Within r2SCAN+rVV10 with HSE06 band edges, Pca21 ZrO2(100) on P-3m1 Ge2Sb2Te5(0001) is found to have a VBM of ZrO₂ relative to Ge₂Sb₂Te₅ of -3.12 eV and a CBM of ZrO₂ relative to Ge₂Sb₂Te₅ of 2.04 eV. Within r2SCAN+rVV10 with HSE06 band edges, F-43m ZnTe(100) on P63cm YInO3(10-10) is found to have a VBM of ZnTe relative to YInO₃ of 2.55 eV and a CBM of ZnTe relative to YInO₃ of 1.01 eV. Measurements on the interface of Ge with Al2O3 find a conduction band offset of 2.1 eV (Al2O3's edge is the higher, ALD film, internal photoemission). a Ge(111)/rhombohedral Al₂O₃(0001) junction was studied in r2SCAN+rVV10 with HSE06 band edges, where its VBM of Ge relative to Al₂O₃ equals 3.88 eV and its CBM of Ge relative to Al₂O₃ equals -3.64 eV. Within r2SCAN+rVV10 with HSE06 band edges, a CdSnAs₂(110)/cubic CdSe(110) junction (remark: not checked against measurements) is found to have a VBM of CdSnAs₂ relative to CdSe of 0.84 eV and a CBM of CdSnAs₂ relative to CdSe of -0.36 eV. an InGaP₂(100) [zincblende (110)]/ZnGeAs₂(110) junction was studied in hybrid DFT (HSE06) (remark: not checked against measurements), where its VBM of InGaP₂ relative to ZnGeAs₂ equals -0.45 eV and its CBM of InGaP₂ relative to ZnGeAs₂ equals 0.30 eV. Within r2SCAN+rVV10, a CdTe(110)/HgCdTe₂(112) [zincblende (110)] junction, lattice match 3 (remark: not checked against measurements) is found to have a VBM of CdTe relative to HgCdTe₂ of -0.20 eV and a CBM of CdTe relative to HgCdTe₂ of 0.68 eV. Within r2SCAN+rVV10 with HSE06 band edges, a CuBSe₂(103)/Cu₂ZnGeS₄(103) junction is found to have a VBM of CuBSe₂ relative to Cu₂ZnGeS₄ of 0.41 eV and a CBM of CuBSe₂ relative to Cu₂ZnGeS₄ of 1.09 eV. F-43m InAs(110) on F-43m ZnTe(110) was studied in hybrid DFT (HSE06), where its VBM of InAs relative to ZnTe equals 0.11 eV. an AlP(100)/t-ZrO₂(001) junction was studied in r2SCAN+rVV10 with HSE06 band edges, where its VBM of AlP relative to ZrO₂ equals 3.07 eV and its CBM of AlP relative to ZrO₂ equals -0.36 eV. a MgO₂H₂(0001)/AgGaTe₂(103) junction was studied in r2SCAN+rVV10 with HSE06 band edges, where its VBM of MgO₂H₂ relative to AgGaTe₂ equals -0.61 eV and its CBM of MgO₂H₂ relative to AgGaTe₂ equals 4.87 eV. a HfSe₂(0001)/MgH₂(110) junction was studied in r2SCAN+rVV10 with HSE06 band edges, where its VBM of HfSe₂ relative to MgH₂ equals 1.37 eV and its CBM of HfSe₂ relative to MgH₂ equals -2.51 eV. P63mc BeO(10-10) on P63/mmc Li3As(10-10) was studied in r2SCAN+rVV10 with HSE06 band edges, where its VBM of BeO relative to Li₃As equals -4.99 eV and its CBM of BeO relative to Li₃As equals 3.52 eV. Within r2SCAN+rVV10 with HSE06 band edges, a NaInS₂(101̄4)/SrBi₂Ta₂O₉(100) junction is found to have a VBM of NaInS₂ relative to SrBi₂Ta₂O₉ of 1.22 eV and a CBM of NaInS₂ relative to SrBi₂Ta₂O₉ of 0.29 eV. a TlF₃(101)/triclinic HfZrO₄(001) [baddeleyite (001)] junction was studied in r2SCAN+rVV10 with HSE06 band edges, where its VBM of TlF₃ relative to HfZrO₄ equals -2.36 eV and its CBM of TlF₃ relative to HfZrO₄ equals -4.49 eV. Within r2SCAN+rVV10 with HSE06 band edges, a FeAs₂(010)/TeO₃(011̄2) junction is found to have a VBM of FeAs₂ relative to TeO₃ of 2.01 eV and a CBM of FeAs₂ relative to TeO₃ of 0.18 eV. Within r2SCAN+rVV10 with HSE06 band edges, a NdAlO₃(112̄0)/Y₃TaO₇(100) junction (remark: 4f levels left out) is found to have a VBM of NdAlO₃ relative to Y₃TaO₇ of 0.07 eV and a CBM of NdAlO₃ relative to Y₃TaO₇ of 0.68 eV.